Task: estimate the DFT (r2SCAN) result for orthorhombic nickel silicide Ni9Si (space group Cmmm, no. 65).
Answer: ρ0λ 8.8 10⁻¹⁶ Ω m², resistivity × electron MFP, best axis 7.5 10⁻¹⁶ Ω m², worst-axis ρλ product 12.9 10⁻¹⁶ Ω m² and transport spin polarisation Pt (negative for minority spin) 38 %